Computed values

[PBE] TaRuO4 (Cmmm), (100) surface plane, 9.6 Å thick layer: computed band gap = 0.00 eV
[r2SCAN+D3(BJ)] BiSbSTe2 (R3m), nanosheet, 3 layers thick (remark: doubtful: so small a gap may close between the k-points): computed band gap = 0.04 eV
[PBEsol] PbCdS2 (R-3m): computed band gap = 0.73 eV
[HSE06] indium(II) sulfide, nanosheet: computed band gap = 2.60 eV
[PW91] Zr2NiPdSn2 (P-4m2): computed band gap = 0.19 eV
[LDA] moganite (silicon dioxide), (001) surface plane, 3.4 Å thick layer: computed band gap = 5.79 eV; vs experiment: bulk SiO2 (amorphous, fused silica): band gap = 9.0 eV (298 K)
[r2SCAN] LaPtGe (I4_1md), (110) surface plane, 6.1 Å thick layer: computed band gap = 0.00 eV; vs experiment: bulk LaPtGe (tI12 (LaPtSi type), I41md): band gap = 0 eV (a metal, no gap)
[HSE06@PBE] TaNbO5 (P1): computed band gap = 4.70 eV
[HSE06@PBE] ordered Mg0.5Cd0.5Se (R-3m), (11-20) surface plane, 7.9 Å thick layer: computed band gap = 1.39 eV
[GFN1-xTB (tight binding)] B6PN5 (P31m): computed band gap = 5.41 eV
[LDA] HfTi2 (C2/m), (110) surface plane, 11.5 Å thick layer: computed band gap = 0.00 eV
[HSE06] BaSrCa2F8 (P2/m): computed band gap = 8.69 eV
[PBE] CrNbS4 (Cm), sheet, 2 layers: computed band gap = 0.00 eV
[PBE0] Hf2ZrSiO8 (I-4): computed band gap = 6.72 eV
[PBE] ordered Si0.5Ge0.5O2 (I4_1md): computed band gap = 3.01 eV
[PBEsol+D3(BJ)] B4 magnesia, (10-10) surface plane, 11.4 Å thick layer: computed band gap = 2.78 eV; vs experiment: bulk MgO (phase not stated): band gap = 7.8 eV (bulk value, approximate)